Calculated properties

## Ba2SnTe5(011) slab (Pnma, orthorhombic), 0.5 Te (out of 2 Te) termination above Ba, 1.5 Te (out of 2 Te) and Te
r2SCAN+rVV10 results
isotropic part of the surface stress tensor (positive for tension): 0.5 N/m

## iodine oxytrifluoride (IOF3) (P2_12_12_1, orthorhombic), (001) surface plane, F termination above F and I
r2SCAN+rVV10 results
isotropic part of the surface stress tensor (positive for tension): 0.2 N/m

## Ga2Al3O8(111) slab (C2/m, monoclinic), O termination above O and Al
r²SCAN results
isotropic part of the surface stress tensor (positive for tension): 1.5 N/m

## Sr3Al2Bi4 (C2/c), (110) surface, ending in half a plane of Sr over Bi
r2SCAN+rVV10 results
isotropic part of the surface stress tensor (positive for tension): 0.2 N/m

## Y2Mg(010) slab (Cmcm, orthorhombic), Mg termination above Y
r²SCAN results
isotropic part of the surface stress tensor (positive for tension): 0.2 N/m

## LiIrSn4(001) slab (I4/mcm, tetragonal), half a plane of Li termination above 2 Sn
r²SCAN results
isotropic part of the surface stress tensor (positive for tension): 0.0 N/m

## TmPdGa2(010) slab (Cmcm, orthorhombic), Tm termination above 2 Ga
r²SCAN results
isotropic part of the surface stress tensor (positive for tension): 0.8 N/m

## Sr3PdIrO6 (C2/c), (111) surface, ending in Sr over Sr and 2 O
r²SCAN results
isotropic part of the surface stress tensor (positive for tension): 1.0 N/m

## Ba3SrIrO6(11-20) slab (R-3c, rhombohedral), 2 Ba termination above 2 O
r²SCAN results
isotropic part of the surface stress tensor (positive for tension): 0.7 N/m

## Ba3N(21-30) slab (P6_3/mcm, hexagonal), Ba termination above Ba, Ba and 2 N
r2SCAN+rVV10 results
isotropic part of the surface stress tensor (positive for tension): 0.2 N/m

## half-Heusler TmNiBi(100) slab, half a plane of Ni termination above TmBi
r²SCAN results
remark: 4f levels left out
isotropic part of the surface stress tensor (positive for tension): 0.1 N/m

## TiMoCu(101) slab (P4/nmm, tetragonal), MoCu termination above Ti
r²SCAN results
isotropic part of the surface stress tensor (positive for tension): 2.4 N/m

## HgWO4 (C2/c), (001) surface, ending in half a plane of Hg over 2 O
r²SCAN results
isotropic part of the surface stress tensor (positive for tension): 0.3 N/m

## GdMoO4(101) slab (I4_1/amd, tetragonal), Gd termination above 2 O
r2SCAN+U results
isotropic part of the surface stress tensor (positive for tension): -0.6 N/m

## CoPd8(301) slab (I4/mmm, tetragonal), CoPd8 termination above CoPd8
r²SCAN results
isotropic part of the surface stress tensor (positive for tension): 2.2 N/m

## Zr2CuSb3(100) slab (P-4m2, tetragonal), half a plane of ZrSb2 termination above ZrCuSb
r²SCAN results
isotropic part of the surface stress tensor (positive for tension): -1.3 N/m